Simulation summary

When AlCl adsorbed on the Rh(100) surface is calculated with rev-vdW-DF2, the zero-point energy change on adsorption is 0.05 eV, the net Bader charge on the adsorbate is 1.12 e, the work function change on adsorption (one adsorbate per 1.16 nm²) is 0.42 eV and the highest harmonic wavenumber of the adsorbate is 543 cm-1.
When SiH2I2 adsorbed on Si/Ti-terminated Ti5Si3(0001) is calculated with rev-vdW-DF2 (remark: the program warned about an electronic state; an adsorbate has partly split; some starts fell apart, so it may be short-lived), the zero-point energy change on adsorption is 0 eV, the net Bader charge on the adsorbate is -1.19 e, the work function change on adsorption (one adsorbate per 1.44 nm²) is 0.31 eV and the highest harmonic wavenumber of the adsorbate is 2179 cm-1.
We ran rev-vdW-DF2 on AlH2(dmap) adsorbed on Al-terminated NiAl(100) (dmap: 1-dimethylamino-2-propoxide) and found that its zero-point energy change on adsorption is 0.06 eV, its work function change on adsorption (one adsorbate per 1.0 nm²) is -1.80 eV and its highest harmonic wavenumber of the adsorbate is 3049 cm-1.
When Ir(C2H4)2Cp adsorbed on Ir(211) is calculated with rev-vdW-DF2 (remark: an adsorbate's ring lies on the surface, and has nearly left its metal; some starts fell apart, so it may be short-lived), the zero-point energy change on adsorption is -0.17 eV and the net Bader charge on the adsorbate is -0.28 e.
When cyclo[CH2CH2CH2CHCH] adsorbed on the mixed Al/Cu termination of η2-CuAl(001), axes labelled b < c < a is calculated with rev-vdW-DF2, the zero-point energy change on adsorption is -0.01 eV, the net Bader charge on the adsorbate is -1.33 e, the work function change on adsorption (one adsorbate per 1.23 nm²) is 0.04 eV and the highest harmonic wavenumber of the adsorbate is 2976 cm-1.